Computed values

compound; symmetry; system; method; remark; WF [eV]
Ni3In; P63/mmc; (0001) surface, 10.4 Å film; r2SCAN meta-GGA; -; 4.7
ZrAu; P4/mmm; (110) surface, 10.7 Å film; r2SCAN meta-GGA; -; 3.8
Ti2Sn3Se10; C2/m; sheet, 1 layer; MS1; -; 5.9
RhPt2Pd8; C2/m; (001) surface, 17.7 Å film; BLYP; -; 4.5
(110) SrCaAuAl surface; Amm2; 7.8 Å thick layer; r²SCAN+D3(BJ)+SOC; -; 3.1
La5NS4; I4/mmm; (110) surface, 5.7 Å film; r2SCAN meta-GGA; -; 2.0
(110) CrTi2Te4 surface; C2/m; 10.8 Å thick layer; DFT (PBEsol); -; 4.6
(110) La4Ag3Cu surface; P4/mmm; 10.5 Å thick layer; HSE06 hybrid DFT; -; 2.9
(101) Fe2AlB2 surface; P4/mbm; 8.8 Å thick layer; r2SCAN meta-GGA; doubtful; 4.4
(100) RuPt4Pd3 surface; I4/mmm; 3.9 Å thick layer; DFT (PBEsol); -; 5.5
(11-20) YZrCu2Ga2 surface; P-6m2; 8.5 Å thick layer; optB88-vdW; -; 3.9
CoPt2Al4; R-3m; (0001) surface, 20.3 Å film; r²SCAN+SOC; doubtful; 4.3